Simulation summary

- AlCr$_{8}$HfTa$_{2}$ (P3m1): r²SCAN ΔE$_{f}$ 0.09 eV atom⁻¹